First-principles data

* Ga2Sr3As4 (C2/m, No. 12), Cd_Ga center, on 1 of 6 sublattice sites: SevenNet-0 (machine-learned potential) energy of substitution 0.26 eV
* L12 Ni3Sn (Pm-3m), Lu substituting for Sn, 1 in 8: optB86b-vdW (remark: doubtful: it includes the strain energy of another functional's geometry) energy of substitution -0.43 eV
* Ag3AuSc2 (P4mm, No. 99), In_Au center, on 1 of 4 sublattice sites: hybrid DFT (HSE06) (remark: doubtful) energy of substitution 0.76 eV
* Al2In2P3Sb (R3m, No. 160), Sn_Sb center, on 1 of 4 sublattice sites: DFT-PBEsol energy of substitution 0.28 eV
* Ga4Ag2PdBa (R-3m, No. 166), Cu_Pd center, on 1 of 4 sublattice sites: hybrid DFT (HSE06) energy of substitution 1.43 eV
* AlGa2B3As6 (P1, No. 1), P_As center (site 5 of 6), on 1 of 24 sublattice sites: r2SCAN+D3(BJ)+SOC (remark: doubtful: it includes the strain energy of another functional's geometry) energy of substitution -0.34 eV
* Sn2Co3Ti2 (R3m, No. 160), Fe_Co center (site 2 of 3), on 1 of 12 sublattice sites: r2SCAN+rVV10 (remark: doubtful: the run may have ended in a false, metastable or unconverged electronic or spin state) energy of substitution 0.81 eV
* D022 titanium trialuminide, Ru_Al center (site 2 of 2), on 1 of 27 sublattice sites: DFT-PBEsol energy of substitution 0.40 eV
* W6Ti (R-3m, No. 166), Hf_Ti center, on 1 of 4 sublattice sites: DFT-PBEsol energy of substitution 0.58 eV
* Mg2LaNbN4 (Pmn21), Ce substituting for La, 1 in 4: DFT (r2SCAN) energy of substitution 0.09 eV
* CaRhZn (C2/m), Ag substituting for Zn, 1 in 12: DFT (r2SCAN) energy of substitution 0.49 eV
* wurtzite-stannite Cu2MgSiS4, W_Cu center, on 1 of 8 sublattice sites: optB88-vdW (remark: doubtful: it includes the strain energy of another functional's geometry) energy of substitution 4.61 eV